the coincidence interface of B20 CoSi(001) with bcc Ta(110), matched at 6:15 surface cells, rotated by 1°, Ta strained by 2.7% and -3.2%
functional: DFT (PBEsol)
remark: not checked against measurements; an idealized interface; the interface was relaxed in a higher electronic state; its electronic or magnetic state is unsure
work of cleaving inside the CoSi, leaving its interfacial layer attached: 3.67 J/m²

organosilicate glass (SiCOH) with CH2 as a quarter of its bridges (modelled as Si32C16O48H32), one H2O molecule, at one cell's bottleneck, in a ring of 9 Si, 3 C and 6 O atoms, centred 0.74 Å from the nearest atom of the undisturbed glass, closest contact H to H 1.85 Å
functional: r2SCAN+rVV10
remark: the glass is a bond-switching model
length of the hop over the barrier: 6.2 Å
largest net move of an atom of the glass in the hop over the barrier: 0.3 Å
barrier of that single hop from its shallower side (at coarser settings): 0.80 eV
barrier of that single hop from its deeper side (at coarser settings): 0.88 eV

polar Pca2₁ phase of ZrO$_2$ with 12.5 cat.% Sc and 12.5 cat.% Ta, stress-free, one quasi-random Zr24Sc4Ta4O64 cell, uniform polarization reversal with oxygen crossing the cation planes, through Pbcm
functional: HSE06 on r2SCAN+rVV10 geometries
calculated band gap (at the transition state): 5.04 eV

reaction AlH3* + CuI* → AlH3I* + Cu* on Cu(111)
functional: optB88-vdW//rev-vdW-DF2
remark: the same calculation in rev-vdW-DF2 missed its lab check; close to its periodic image, so may depend on the cell's size; the barrier may be too low, as DFT didn't follow the whole path; a lower minimum lies just before the saddle; no saddle was found on the path
energy of the proposed path's top above the separately adsorbed reactants: 0.32 eV

AlN in the NaCl (B1) structure containing 25% indium on the metal sites, stress-free, one quasi-random Al36In12N48 cell
functional: r2SCAN meta-GGA
remark: the same calculation in r2SCAN+rVV10 missed its lab check
energy relative to the wurtzite phase: 561.2 meV per formula unit

InP (F-43m), ordered alloy with C on 1 of 8 In sites, neutral In7CP8 cell of symmetry F-43m, in shear on (111) along [11-2], other stresses relaxed
functional: RPBE
remark: not checked against measurements; earlier instabilities weren't tested
ideal shear strength (first peak of the true stress): 2.53 GPa
engineering shear strain at the peak stress: 21 %

oxygen vacancy in amorphous mixed Ga–Zn oxide, metal ratio Ga:Zn = 1:5, mean over samples
functional: DD-PBE0 + transition-state theory with r2SCAN prefactors
remark: a learned potential made the glass; not checked against measurements
log10 of the defect's diffusivity in cm²/s (charge +2, at 100 °C): -22.0
log10 of the defect's diffusivity in cm²/s (charge +2, at 200 °C): -17.7
log10 of the defect's diffusivity in cm²/s (charge +2, at 300 °C): -14.8
log10 of the defect's diffusivity in cm²/s (charge +2, at 400 °C): -12.8

Y$_5$Ir$_3$ (P6$_3$/mcm, No. 193), r2SCAN structure
functional: LAK
remark: the structure isn't fully relaxed
ballistic conductance per area (across the (0001) plane): 0.272 ×10¹⁵ S/m²
ballistic conductance per area (across the (10-10) plane): 0.212 ×10¹⁵ S/m²
ballistic conductance per area (across the (11-20) plane): 0.212 ×10¹⁵ S/m²
ballistic conductance per area (across the (10-11) plane): 0.253 ×10¹⁵ S/m²

InGaZnO$_4$ (amorphous), 11 non-hydroxyl O atoms (those within 4 Å of the defect) at interstitial H (charge -1; as a hydroxyl; nearest metals Zn at 2.2 Å, Zn at 2.4 Å, In at 2.8 Å, Ga at 2.9 Å and Zn at 3.1 Å)
functional: r2SCAN meta-GGA
remark: not checked against measurements; a learned potential made the glass; metals trap two of the electrons, and in HSE06 such forms are almost never as stable as charge +1; includes a lasting rearrangement of the glass; without the cell's charged background, about 0.2 eV higher per unit of positive charge
mean initial-state O 1s binding-energy shift (relative to the same atoms without the defect): -0.09 eV

freestanding BiOCl monolayer with one O vacancy
functional: r2SCAN+rVV10
most stable charge with Fermi level in mid gap: 2 e

initially bare Ir(111), after adsorbing 15.7 S per nm², reaction H2S(g) → S(surface) + H2(g), 0.76 nm² cell
functional: rev-vdW-DF2//r2SCAN+rVV10
remark: r2SCAN+rVV10 missed its lab check; a rebuilt layer, which a real surface needn't reach
mean reaction energy (from zero up to this coverage): -0.72 eV

Ti$_2$CN (I4$_1$/amd, No. 141), $\mathrm{Cu_{C}}$ center, an ordered alloy
functional: r2SCAN meta-GGA
Bader charge of Cu: -0.94 e
magnetic moment of Cu: 0.0 μB
relaxation volume: 8.5 Å³
shortest Cu-Ti distance: 2.30 Å